Computed values

hexagonal Mg3Pt [P63cm, hexagonal], r2SCAN structure | r2SCAN + Boltzmann transport with a constant mean free path (remark: this method missed its lab check; may not be converged; the bands' parts of the mean Hall coefficient nearly cancel, so unequal scattering could change even its sign) | ordinary RH (B ∥ a, B → 0, 295 K) 0.497 ×10⁻¹⁰ m³/C | low-field ordinary Hall coeff. (295 K, B ∥ c, n-type negative) 0.026 ×10⁻¹⁰ m³/C | ordinary Hall coefficient R0 in the weak-field limit at 295 K, averaged over directions (negative for electron-like carriers) 0.340 ×10⁻¹⁰ m³/C